Calculated properties

At the r²SCAN molecular dynamics level, the recoil ejection of CuCl from the surface of clean Cu(110) surface after addition of 8.4 Cl/nm² (recoil of 5.587 eV along the outward normal given to the entire CuCl group with the ligands it shares with neighbours, 7 Cu–Cu, 1 Cu–Cl and 2 Cl–Cu surface bonds, Cu 1.82 Å beneath the top atom, cell area 0.72 nm², 0 K, one trajectory) shows a magnetic moment within the CuCl's atomic spheres (at 16.34 fs) of 0.00 μB, a magnetic moment within the CuCl's atomic spheres (at 33.98 fs) of 0.00 μB, a magnetic moment within the CuCl's atomic spheres (at 51.83 fs) of 0.00 μB, a magnetic moment within the CuCl's atomic spheres (at 71.16 fs) of 0.00 μB, a magnetic moment within the CuCl's atomic spheres (at 91.88 fs) of 0.00 μB and a magnetic moment within the CuCl's atomic spheres (at 114.77 fs) of 0.00 μB.